Computed values

| Formula | Symmetry | Functional | Remark | Result |
|---|---|---|---|---|
| Cs2ThBr2I4 | C2/m | r²SCAN | doubtful | hole mass (harmonic mean over directions) 1.648 m_e |
| Co-Rh-Au compound CoRh2Au | I-4m2, No. 119 | GGA-PBEsol | - | lowest optical phonon at the zone centre (negative if imaginary) 126.3 cm⁻¹ |